DFT results

[r2SCAN molecular dynamics] initially bare TiN(100), then modified (added Cl: 1.4 per nm²), recoil ejection of TiCl from the surface, kick along the outward normal to the group TiCl as a whole, which has 5 Ti-N bonds to the surface and whose Ti lies 2.35 Å below the highest atom, 0.71 nm² cell at 0 K, one trajectory after a recoil of 8.739 eV: normal translational energy of TiCl at t = 13.2 fs = 7.73 eV, normal translational energy of TiCl at t = 24.17 fs = 6.15 eV, normal translational energy of TiCl at t = 38.94 fs = 4.07 eV, normal translational energy of TiCl at t = 58.43 fs = 2.30 eV, normal translational energy of TiCl at t = 80.88 fs = 1.45 eV, normal translational energy of TiCl at t = 111.76 fs = 0.87 eV